Calculations on cubic AlNi (Pm-3m, no. 221) (in uniaxial strain normal to (110), lateral lattice held) with r2SCAN meta-GGA (remark: past the first instability in r2SCAN) yield a distance between the Ni-Al neighbours that the load stretches most (at 12% tensile strain) of 2.679 Å, a distance between the Ni-Al neighbours that the load stretches most (at 15% tensile strain) of 2.731 Å, a distance between the Ni-Al neighbours that the load stretches most (at 18% tensile strain) of 2.782 Å, a distance between the Ni-Al neighbours that the load stretches most (at 21% tensile strain) of 2.835 Å, a distance between the Ni-Al neighbours that the load stretches most (at 24% tensile strain) of 2.887 Å and a distance between the Ni-Al neighbours that the load stretches most (at 27% tensile strain) of 2.940 Å.